## baddeleyite-type HfO2, Hf-site vacancy (V_Hf), spin state with total moment 1 μB for defect charge -1 and 0 μB for defect charge -2, metastable form of the defect at charge -1
HISS results
remark: one charge is never the lowest (negative U); such barriers missed their lab check, and real ones can be far lower
classical capture barrier from the configuration-coordinate curves (electron capture at charge -1): 0.83 eV
Marcus capture barrier (electron capture at charge -1): 0.76 eV